* CoCuF8FeSr (Cmm2, no. 35): PBEsol avg. distance from Fe to its 6 NNs 2.008 Å
* Ta3Fe3Co5Sn (Cm): PBEsol avg. distance from Fe to its 6 NNs 2.347 Å, avg. distance from Co to its 6 NNs 2.383 Å
* Co2Fe2NbZr (Imm2, no. 44): PBEsol avg. distance from Fe to its 6 NNs 2.381 Å